With HSE06, we obtain for AuGeSb (space group P213) a shear modulus (Hill average) of 34.16 GPa, a Young's modulus (Hill average) of 90.82 GPa, an elastic constant C11 of 172.3 GPa, an elastic constant C12 of 46.80 GPa, an elastic constant C44 of 22.19 GPa and a Poisson's ratio (Hill average) of 0.329.
With GGA-PBEsol, we obtain for V5Nb (space group C2/m) a density of states within about 0.4 eV of the Fermi level of 1.556 states/eV per atom.
Calculations on Al2CuSe3I (space group Cm) (at 8 GPa) with r²SCAN yield a lowest optical phonon at the zone centre (negative if imaginary) of 37.94 cm⁻¹, a mean electronic relative permittivity of 6.257 and a long-wavelength refractive index (mean over directions) of 2.501.
With Stillinger-Weber (force field), we obtain for ordered Cd0.4Hg0.6S0.6Se0.4 (space group Imm2) (-2.4% equibiaxial strain in (001)) an energy relative to the unstrained cell of 8.433 meV/atom and a mean in-plane stress, positive in tension of -2.197 GPa.
Calculations on In3Hg2Li3Te8 (space group P-4) with GGA-PBEsol yield a volume of 33 Å³ per atom.
Calculations on TiSi2-type titanium digermanide (-0.5% equibiaxial strain in (001)) with r²SCAN (remark: without LO-TO splitting) yield a top optical phonon of 314 cm⁻¹.
With vdW-DF-cx, we obtain for SnGe2Si5 (space group P3m1) a volume of 22 Å³ per atom.
With r²SCAN, we obtain for InGa2AlSb2As2 (space group Cm) (-3% uniaxial strain along [001]) (remark: without LO-TO splitting) a top optical phonon of 349 cm⁻¹.